Simulation summary

DFT-r2SCAN run on WC [P-6m2, #187], freestanding 3.03-nm-thick (10-10)-oriented thin film, 24 atomic layers, unlike faces with the top one C-terminated, in a competing spin state with moments of up to 0.2 μB that sum to 0.26 μB (remark: magnetic here, unlike the bulk, perhaps spuriously; functionals differ widely on its moments) finished: ΔE per 24-atom cell with respect to the magnetic configuration with moments of up to 0.2 μB totalling 0.11 μB = 0.00 eV